First-principles data

alpha-quartz silicon(IV) oxide, complex of a substitutional B impurity at the Si site and a substitutional F impurity at the O site, charge -1, spin 1/2, about C1 symmetry, nucleus: O with 2 Si at 1.59 to 1.65 Å, 1.65 Å from the atom with the most spin by DD-PBE0 on HSE06 geometries (remark: this charge is never the stable one) => isotropic hyperfine parameter a for ¹⁷O -126 MHz, b(¹⁷O) in A∥ = a + 2b -12.0 MHz, oxygen-17 quadrupole coupling constant (QCC) -5.26 MHz, site spin magnetisation (Voronoi-cell integration) 0.088 electrons